| Formula | Space group | Theory | Largest absolute integrated magnetization in any Cu atomic sphere [Bohr magnetons] | Largest absolute integrated magnetization in any O atomic sphere [Bohr magnetons] |
|---|---|---|---|---|
| BaCuLaO$_4$ | I4mm | HSE06 | 0.94 | 0.27 |